Calculated properties

Task: estimate the r2SCAN+rVV10 result for an O atom (bonded to C; one of 6 alike) of gaseous dicobalt hexacarbonyl tert-butylacetylene (CCTBA) (single molecule in vacuum).
Answer: oxygen–carbon bond length 1.14 angstrom

Q: What does r2SCAN+rVV10 give for an O atom (in C3NiO3; bonded to C; one of 3 alike) of reacted Ni(CO)4 (split into C3NiO3 (on Ni and Si) and CO (on Ni)) on bare NiSi(010), in the setting Pnma, whose b is the shortest axis (coverage 0.89 per nm²) (remark: the thin slab distorts; the surface is metastable, as it has a lower form; other products may be lower)?
A: The oxygen–carbon bond length is 1.14 angstrom and the vertical distance above the highest heavy atom of the adsorbate-free surface is 3.3 angstrom.

Q: What does r2SCAN+rVV10 give for an O atom (bonded to C; one of 2 alike) of gaseous dicarbonyl(cyclopentadienyl)cobalt (CoCp(CO)2) (single molecule in vacuum)?
A: The oxygen–carbon bond length is 1.15 angstrom.

Q: What does r2SCAN+rVV10 give for an O atom (in C4H12HfO4; bonded to C and Hf, and to Si of the surface) of reacted Hf(OMe)4 (turned into C4H12FHfO4 (with F from the slab, on Si)) on β-Si3N4(0001) with 6.0 F and 6.0 NH per nm² (coverage 0.67 × 10¹⁴ cm⁻²) (remark: other products may be lower)?
A: The oxygen–carbon bond length is 1.45 angstrom, the oxygen–hafnium bond length is 2.37 angstrom, the O–Si bond length to the surface is 1.67 angstrom and the vertical distance above the highest heavy atom of the adsorbate-free surface is 0.2 angstrom.

Q: What does r2SCAN+rVV10 give for an O atom (bonded to C; one of 2 alike) of intact adsorbed CoCp(CO)2 on bare Si(100), with buckled dimers (p(2×2)) (coverage 0.85 per nm²) (remark: partly dissociated, with a bond stretched by over 18%)?
A: The oxygen–carbon bond length is 1.14 angstrom and the vertical distance above the highest heavy atom of the adsorbate-free surface is 2.2 angstrom.

Q: What does r2SCAN+rVV10 give for an O atom (bonded to C and Hf; one of 4 alike) of gaseous tetraisopropoxohafnium (Hf(OiPr)4) (isolated molecule)?
A: The oxygen–carbon bond length is 1.40 angstrom and the oxygen–hafnium bond length is 1.92 angstrom.

Q: What does r2SCAN+rVV10 give for an O atom (in C6H5CoO; bonded to C, and to 2 Mo of the surface) of the adsorbed product of the step CoCp(CO)2 → Co(C5H5)(CO)* + CO* on clean Mo(110) (coverage 0.89 × 10¹⁴ cm⁻²) (remark: the product may have lower forms)?
A: The oxygen–carbon bond length is 1.35 angstrom, the minimum adsorbate–substrate bond length d(O–Mo) is 2.16 angstrom, the longest adsorbate–surface O–Mo bond is 2.35 angstrom and the vertical distance above the highest heavy atom of the adsorbate-free surface is 1.8 angstrom.

Task: estimate the r2SCAN+rVV10 result for an O atom (bonded to C, and to Hf of the surface; one of 2 alike) of intact adsorbed tricarbonyl(1,3-cyclohexadiene)ruthenium on hydroxylated m-HfO2(-111) with terminal and bridging OH coverages of 2.3 and 2.3 nm⁻² (coverage 0.76 × 10¹⁴ cm⁻²).
Answer: oxygen–carbon bond length 1.15 angstrom, O–Hf bond length to the surface 2.54 angstrom and vertical distance above the highest heavy atom of the adsorbate-free surface 0.6 angstrom

Q: What does r2SCAN+rVV10 give for an O atom (bonded to C; one of 5 alike) of intact adsorbed W(CO)6 on bare a-InGaZnO4 (coverage 0.86 × 10¹⁴ cm⁻²) (remark: one small patch, and a learned potential made the glass; a bond of the surface opens)?
A: The oxygen–carbon bond length is 1.15 angstrom and the vertical distance above the highest heavy atom of the adsorbate-free surface is -1.0 angstrom.

Q: What does r2SCAN+rVV10 give for an O atom (in C2H4O; bonded to C, and to Si of the surface; accepting an H bond from O) of reacted MeCHO (inserted into a surface Si-O bond) on amorphous SiO2 with 4.1 OH per nm² (coverage 0.69 per nm²) (remark: one small patch, and a learned potential made the glass; the surface is metastable, as it has a lower form; other products may be lower)?
A: The oxygen–carbon bond length is 1.43 angstrom, the O–Si bond length to the surface is 1.64 angstrom, the H···acceptor distance of the hydrogen bond accepted from O is 1.82 angstrom and the vertical distance above the highest heavy atom of the adsorbate-free surface is -1.0 angstrom.

Q: What does r2SCAN+rVV10 give for an O atom (bonded to C and Si, and to Cu of the surface) of intact adsorbed SiMe3(OMe) on clean Cu(111) (coverage 1.14 × 10¹⁴ cm⁻²)?
A: The oxygen–carbon bond length is 1.43 angstrom, the oxygen–silicon bond length is 1.69 angstrom, the O–Cu bond length to the surface is 2.38 angstrom and the vertical distance above the highest heavy atom of the adsorbate-free surface is 2.5 angstrom.

Task: estimate the RPBE at r2SCAN's lattice result for a fluorine–oxygen defect pair (F_i–O_i) in 4H-SiC (4H polytype, charge state +1, point group Cs).
Answer: oxygen–carbon bond distance in the defect center 1.398 angstrom and fluorine–carbon bond distance in the defect center 1.464 angstrom